formula; space group; system; method; remark; result
amorphous InGaZnO₄ cooled from the melt at 3 K/ps; -; "O atom (bonded to 2 In and 1 Zn; 3.53 Å from the defect) at an O vacancy (charge 0; the missing O was bonded to 1 In, 1 Ga and 2 Zn; nearest metals Zn at 1.7 Å, Ga at 1.8 Å, Zn at 2.3 Å, In at 2.4 Å and Zn at 2.9 Å)"; r²SCAN; "not checked against measurements; a learned potential made the glass; with the core hole its sign may differ"; "initial-state O 1s core-level binding energy shift relative to the O average in the defect-free film -0.52 eV; O 1s binding energy shift without final-state effects, relative to the same atom in the absence of the defect -0.09 eV"
HfZrO₄; Pc; Si_Hf–Hᵢ complex, polar orthorhombic phase, Hf and Zr in alternate (001) planes, charge -1, atom: O with 1 Hf at 2.07 Å and 2 Zr at 2.07 to 2.15 Å, 2.2 Å from the defect; HSE06 ΔSCF on r2SCAN geometries; such values missed their lab check; "O 1s core-level shift relative to the same site in the perfect crystal -0.93 eV; ΔEB(O 1s) relative to the perfect-crystal O site average -0.69 eV"
rutile SnO₂; -; V_Sn defect, charge -2, spin 1, about Ci symmetry, nucleus: Sn with 6 O at 1.93 to 2.12 Å, 2.1 Å from the atom with the most spin, mean of 2 alike; DD-PBE0 on HSE06 geometries; this charge is never the stable one; atomic spin population (Voronoi partitioning) -0.005 electrons
clean Si₀.₇₅Ge₀.₂₅(001)-(2×1) at the in-plane lattice constant of Si (−1.0% strain); -; reaction SiH3CH3(g) → SiH2CH3* + H* (dissociative adsorption) at the two atoms of one dimer (bare Si and bare Si), 2.36 nm² slab cell; transition-state theory on RPBE//r2SCAN+rVV10; "r2SCAN+rVV10 missed its lab check on barriers; one random arrangement of the alloy"; "log10(rate/s⁻¹) per free site from the gas at 1 Torr, 400 °C -1.2; log10(rate/s⁻¹) per free site from the gas at 1 Torr, 600 °C -0.4; log10(rate/s⁻¹) per free site from the gas at 1 Torr, 800 °C 0.1; log10(rate/s⁻¹) per free site from the gas at 1 Torr, 1000 °C 0.5"